Q: What does r2SCAN give for GdAuIn in P-62m?
A: The modulus of elasticity in shear is 41 GPa and the elastic modulus (E) is 106 GPa.

Task: estimate the r2SCANh result for trigonal Ti2MnCl6 in P-31m, no. 162.
Answer: site magnetic moment (max.) 4.47 μ_B, net magnetization 0.05 T and E(lowest non-FM order) − E(FM) -25 meV per magnetic atom

Q: What does r2SCAN+U give for monoclinic CrZn3HgCl8 in C2, no. 5?
A: The site magnetic moment (max.) is 3.30 μ_B, the net magnetization is 0.00 T and the E(lowest non-FM order) − E(FM) is -102 meV per magnetic atom.

Task: estimate the HSE06 result for orthorhombic SnCrLiO4 in Imma, no. 74.
Answer: theoretical smallest direct gap 4.34 eV

Task: estimate the PBE result for cubic ZnGd2S4 in Fd-3m, no. 227.
Answer: theoretical smallest direct gap 0.73 eV

Task: estimate the r2SCAN result for monoclinic Fe4Cs6O9 in C2, no. 5.
Answer: site magnetic moment (max.) 3.49 μ_B, net magnetization 0.00 T and E(lowest non-FM order) − E(FM) -395 meV per magnetic atom

Task: estimate the r2SCAN result for rhombohedral AcMn2LaO6 in R32, no. 155.
Answer: site magnetic moment (max.) 3.39 μ_B, net magnetization 0.76 T, magnitude of the spin polarization at the Fermi level 100 % and E(lowest non-FM order) − E(FM) 72 meV per magnetic atom

Task: estimate the r2SCAN+rVV10 result for orthorhombic AuBiPbO2 in Cmcm, no. 63.
Answer: modulus of elasticity in shear 22 GPa and elastic modulus (E) 58 GPa

Q: What does r2SCAN+U+rVV10 give for monoclinic LiNiO2 (lithium nickelate) in C2, no. 5?
A: The magnetic moment per atom is 0.00 μ_B/atom.

Q: What does r2SCAN+rVV10 give for BaPtSn3 in I4mm?
A: The theoretical VBM–CBM gap is 0.00 eV.

Q: What does HSE06 give for monoclinic AuRbBr3Cl in C2, no. 5?
A: The theoretical VBM–CBM gap is 2.44 eV.

Q: What does r2SCAN+rVV10 give for tetragonal V2CsHS2 in P4/mmm, no. 123?
A: The magnetic moment per atom is 0.00 μ_B/atom.